DFT results

orthorhombic titanium vanadium oxide (TiVO4) (P212121, No. 19) by BEEF-vdW (remark: doubtful: it includes the strain energy of another functional's geometry) => formation enthalpy -2.69 eV/atom
tetragonal Ta8VMo3 intermetallic (I4mm, No. 107) by MACE-MPA-0 (machine-learned potential) => formation enthalpy -0.09 eV/atom
tetragonal CaNi2SiAs (I4mm, No. 107) by hybrid DFT (HSE06) (remark: doubtful: it includes the strain energy of another functional's geometry) => formation enthalpy -0.70 eV/atom
Cd2Hg2ZnS5 (I-4m2) by hybrid DFT (HSE06) => formation enthalpy -0.60 eV/atom